DFT results

Formula  Space group  Method  Bulk modulus B [GPa]
Lu₂IrIn  Fm-3m, no. 225  r2SCAN  110
Fe₁₁Os₅  P4/mmm, no. 123  r2SCAN  240